First-principles data

At the DFT-PBEsol level, H at the (10-13)[1-210] symmetric tilt grain boundary of hcp Ru (area per solute atom of 0.67 nm²) (remark: the same calculation in r2SCAN missed its lab check) shows a min E_seg vs. interstitial solute in bulk Ru (E_seg < 0: segregation favored) of -0.26 eV.